Compound & Space group & System & Method & Remark & Result \\
\hline
2H-niobium diselenide & - & Mo-on-Nb substitution, 1/8 substitution & r2SCAN+rVV10 & - & a-axis lattice constant 3.448 Å; lattice constant c 12.95 Å; mean distance between the dopant and its 6 nearest neighbours 2.557 Å; lattice volume change on a per-atom basis -1.183 % \\
In5Ga2PSb6 & R3m & - & DFT-PBEsol & - & a-axis lattice constant 4.466 Å; lattice constant c 76.65 Å \\
Mn2VPO7 & Cm & Fe-on-Mn substitution, 1/8 substitution & DFT-r2SCAN & - & a-axis lattice constant 6.430 Å; b 8.573 Å; lattice constant c 4.795 Å; mean distance between the dopant and its 6 nearest neighbours 2.123 Å; lattice volume change on a per-atom basis -0.409 % \\
AgCu6 & R-3 & - & DFT-r2SCAN & - & a-axis lattice constant 6.850 Å; lattice constant c 6.361 Å \\
Ba2SrUO6 & R-3 & - & DFT-PBEsol & - & a-axis lattice constant 6.290 Å; lattice constant c 14.92 Å \\
W3Cr2N5 & P-6m2 & Nb-on-W substitution (site 2 of 2), 1/12 substitution & DFT-r2SCAN & - & a-axis lattice constant 2.807 Å; lattice constant c 13.80 Å; mean distance between the dopant and its 6 nearest neighbours 2.222 Å; lattice volume change on a per-atom basis 0.371 % \\
dihafnium silicide & I4/mcm & Cd-on-Si substitution, doped with 25% cadmium & DFT-r2SCAN & - & a-axis lattice constant 6.623 Å; lattice constant c 5.293 Å; mean distance between the dopant and its 10 nearest neighbours 2.859 Å; lattice volume change on a per-atom basis 4.408 % \\
VPd3 & Pm-3m & Cd substituting for Pd, 1 in 24 & DFT-r2SCAN & not the ground state & a-axis lattice constant 3.897 Å; mean distance between the dopant and its 12 nearest neighbours 2.795 Å; lattice volume change on a per-atom basis 1.137 % \\
La2PdZnAs2O2 & P-4m2 & Sn-on-As substitution, 1/8 substitution & DFT-r2SCAN & - & a-axis lattice constant 4.122 Å; lattice constant c 9.009 Å; mean distance between the dopant and its 4 nearest neighbours 2.660 Å; lattice volume change on a per-atom basis 1.726 % \\
Cu3NbS2Te2 & Cmm2 & P-on-S substitution, 1/8 substitution & DFT-r2SCAN & - & a-axis lattice constant 7.960 Å; b 8.285 Å; lattice constant c 5.700 Å; mean distance between the dopant and its 4 nearest neighbours 2.321 Å; lattice volume change on a per-atom basis 0.059 % \\
Ga2BN2P & Imm2 & - & DFT-HSE06 & - & a-axis lattice constant 3.199 Å; b 9.281 Å; lattice constant c 4.672 Å; ρ 5.009 g cm⁻³; mean nearest-neighbour (NN) spacing 1.784 Å; separation of the closest pair of atoms 1.585 Å \\
Al6N2P3As & Cm & Sb-on-N substitution (site 1 of 2), 1/6 substitution & DFT-r2SCAN & - & a-axis lattice constant 13.75 Å; b 3.695 Å; lattice constant c 8.717 Å; mean distance between the dopant and its 4 nearest neighbours 2.553 Å; lattice volume change on a per-atom basis 5.972 % \\